Crystal & Space group & Functional & Result \\
\hline
Ti2SbTe2 & P6_3/mmc, no. 194 & r2SCAN+rVV10 & density ρ 6.22 g/cm^3; energy relative to competing phases 27 meV/atom; energy of cohesion 4.25 eV/atom; electronic density of states at the Fermi level N(EF) 0.61 per eV per atom \\
Ti2V5W5Cd6 & Pmma, no. 51 & r2SCAN & density ρ 10.55 g/cm^3; energy relative to competing phases 33 meV/atom; energy of cohesion 4.42 eV/atom; electronic density of states at the Fermi level N(EF) 0.70 per eV per atom \\
AgAl5Te8 & P-42m, no. 111 & r2SCAN+rVV10 & density ρ 4.81 g/cm^3; energy relative to competing phases 9 meV/atom; energy of cohesion 3.46 eV/atom \\
Cu7NiO8 & P4/mmm, no. 123 & r2SCAN+U & density ρ 6.56 g/cm^3; energy relative to competing phases 133 meV/atom; electronic density of states at the Fermi level N(EF) 0.05 per eV per atom \\